Task: estimate the PBE result for CoNiAl2 intermetallic [Pmn21, No. 31].
Answer: mean density of states in a window of roughly ±0.2 eV centred on EF 0.656 states/eV per atom

Task: estimate the TPSS result for Ta3WC2 (tantalum tungsten carbide) [P3m1, No. 156].
Answer: mean density of states in a window of roughly ±0.4 eV centred on EF 0.311 states/eV per atom

Task: estimate the rigid-ion Morse (force field) result for ordered Sn0.5Ge0.5O2 [Cmmm, No. 65] (uniaxially strained by -1.5% along [001]) (remark: without LO-TO splitting).
Answer: highest-frequency Γ mode without LO–TO splitting 921 1/cm

Task: estimate the PBE result for D022 NbGa3.
Answer: mean density of states in a window of roughly ±0.2 eV centred on EF 0.164 states/eV per atom and mean Fermi velocity ⟨vF⟩ 3.386 10⁵ m/s